DFT results

Calculations on the •Ge≡Ge3 defect near the GeO2/Ge(001) interface (0.8 angstroms inside the germanium from interface 1) with HSE06 (remark: one site in one model; this method missed its lab check) yield an isotropic Ge-73 hyperfine coupling of the atom with the most spin (charge state 0) of -139.7 MHz. With HSE06, we obtain for interstitial H near the interface of SiO2 on Si0.5Ge0.5(001) strained to Si (1.8 Å into the amorphous SiO2 from interface 1, bonded to 1 Si at charge +1, bonded to 1 Si at charge -1) (remark: one site in one model; this method missed its lab check) an isotropic Ge-73 hyperfine coupling of the atom with the most spin (charge state 0) of -114.1 MHz.